DFT results

According to DFT-HSE06, a (100)-oriented surface of BiY4Te3 in I4/mmm, tetragonal (6.1-Å-thick slab) has an electron work function of 3.3 eV.
At the DFT-r2SCAN level, Pd2CoSb8 in P-1, triclinic shows a cell volume per atom of 24 A^3/atom.
According to r²SCAN+rVV10, Ru substituting for Mg (4-fold site) in Mg3BN3 in P63/mmc (1 in 18) has a total magnetization of the cell of 4 μ_B and a maximum local spin moment of 2.343 μ_B.
According to WC, Sb substituting for Al (Sb_Al) in AlCoMn2 in F-43m, cubic (dopant: Sb, 25%) (remark: doubtful: the moment doesn't fit the electron count, so bands are partly filled on this k-mesh) has a total magnetization of the cell of 27.52 μ_B and a maximum local spin moment of 3.050 μ_B.
At the SOGGA level, Pt5RhTa6 in Immm, orthorhombic shows a DOS within ~0.4 eV of EF of 0.586 states/eV per atom.
According to vdW-DF2, a (11-20)-oriented surface of InTi4SiC2 in P-6m2, hexagonal (4.6-Å-thick slab) has an electron work function of 4.0 eV.
According to DFT-r2SCAN, a (110)-oriented surface of ZnSr2PAs in Cmc21, orthorhombic (12.2-Å-thick slab) has a γ_surf of 0.9 J m-2.
According to WC, the (100) surface of CrBO4 in I-4 (4.6 Å film) has a maximum local spin moment of 0.951 μ_B.
At the r²SCAN+rVV10 level, the (110) surface of CoPt2Ni in Pmm2 (6.5 Å film) shows a DOS within ~0.2 eV of EF of 0.824 states/eV per atom and a maximum local spin moment of 2.212 μ_B.
According to TM, a (001)-oriented surface of MgBaO2 in Pnma, orthorhombic (12.0-Å-thick slab) has an ionization potential of 4.9 eV.
At the DFT-HSE06 level, F substituting for O (F_O) (4-fold site) in Co4B6O13 in I-43m, cubic (1/26 substitution) (remark: not the ground state) shows a calculated maximum gap around the Fermi energy of 3.582 eV, a calculated occupied-unoccupied gap of 0.353 eV, a total magnetization of the cell of 23 μ_B and a maximum local spin moment of 2.642 μ_B.
According to DFT-r2SCAN, the neutral As vacancy (V_As) in IrAsTe in Pmn21, orthorhombic (periodic cell with 24 atoms) (remark: doubtful) has a total magnetization of the cell of 0.185 μ_B and a maximum local spin moment of 0.051 μ_B.
According to DFT-HSE06, the (101) surface of Co2ZnAl3 in P4/mmm (10.9 Å film) has a DOS within ~0.2 eV of EF of 0.268 states/eV per atom, a spin polarisation in the vicinity of the Fermi level of -7.85 % and a maximum local spin moment of 1.672 μ_B.
At the DFT-HSE06 level, MgRb2Cl2I2 in I4/mmm, tetragonal shows a calculated maximum gap around the Fermi energy of 4.625 eV and a calculated occupied-unoccupied gap of 4.625 eV.
At the DFT-HSE06 level, the (110) surface of Co2Pt2Cu in Imm2 (4.3 Å film) (remark: doubtful: the run may have ended in a false, metastable or unconverged electronic or spin state) shows a net magnetization of 1.0 μB/atom.
At the AM05 level, α-MoB2 in P6/mmm, hexagonal shows a DOS within ~0.4 eV of EF of 0.497 states/eV per atom.
According to DFT-PBEsol, Ti2Hf7Ni9 in Cm, monoclinic has a formation energy of -0.4 eV/atom.
According to HISS, a sheet of BaBi2F12 in P-1 (2 layers) has a calculated E_gap of 5.9 eV.
At the DFT-PBEsol level, a (001)-oriented surface of In6TiSc5 in Immm, orthorhombic (19.9-Å-thick slab) shows a net magnetization of 0.2 μB/atom.
According to DFT-HSE06, Ag substituting for Mg (Ag_Mg) in RhMg2 in I4/mcm, tetragonal (1/16 substitution) has a ΔE_sub of 1.1 eV.
According to DFT-HSE06, Ni2Pd3Fe3Mn2 in P4mm, tetragonal (remark: not the ground state; doubtful: it includes the strain energy of another functional's geometry) has a formation energy of -0.3 eV/atom.
According to r²SCAN+D3(BJ), Ru substituting for W (Ru_W) in 2H-WSe2 (1/8 substitution) has a total magnetization of the cell of 2 μ_B and a maximum local spin moment of 0.841 μ_B.
At the DFT (LDA) level, neutral H at an interstitial site (H_i) in AuCa2O2Br in R-3m, rhombohedral (24-atom simulation cell, with respect to the elemental phases) (remark: doubtful: it includes the strain energy of another functional's geometry) shows a defect formation enthalpy ΔHf of 0.7 eV.
At the DFT-r2SCAN level, the (11-20) surface of Sb4Te3 in R-3m (6.5 Å film) shows an electron work function of 4.7 eV.
According to MS-PBEl, neutral interstitial Ti (Ti_i) in Ti2HfMgO7 in C2, monoclinic (periodic cell with 33 atoms) has a calculated maximum gap around the Fermi energy of 2.946 eV and a calculated occupied-unoccupied gap of 0.513 eV.
At the r²SCAN+D4 level, Ga6Te4SeS in Cm, monoclinic shows a formation energy of -0.5 eV/atom.
At the SOGGA level, Mn6BSi2 in P-62m, hexagonal shows a cell volume per atom of 10 A^3/atom.
At the r²SCAN+D3(BJ) level, TiSnS4 in P3m1 shows a cell parameter a of 3.542 Å and a cell parameter along the c axis of 23.48 Å.
At the DFT-r2SCAN level, ZnCuAs in P63mc, hexagonal shows a DOS within ~0.4 eV of EF of 0.073 states/eV per atom.
According to PBEsol+D3(BJ), Na2Te2AsPO10 in P1, triclinic (remark: doubtful) has a hole effective mass (harmonic mean over directions) of 1.237 m₀.
According to DFT-HSE06, Al substituting for Sn (Al_Sn) in Sn2GaMg9 in P4/mmm, tetragonal (1/8 substitution) (remark: doubtful: it includes the strain energy of another functional's geometry) has a ΔE_sub of 0.7 eV.
At the DFT-PBEsol level, Zn2Cd3MgTe6 in Cm, monoclinic shows a calculated E_gap of 0.9 eV.